First-principles data

a regular C-C bond with added NH near the interface of SiO2 on the polar faces of 4H-SiC (model 4) (1.1 Å into the 4H-SiC from interface 1, the Si face, (0001), of 4H-SiC against SiO2) was studied in TASK (remark: one site in one model; shallow levels aren't counted; a lower structure may be missing; the defect moves or rebonds away from this site; its depth differs with its charge), where its stable charge with the Fermi level at the VBM of 4H-SiC equals 1 e and its stable charge with the Fermi level at the CBM of 4H-SiC equals 0.00 e.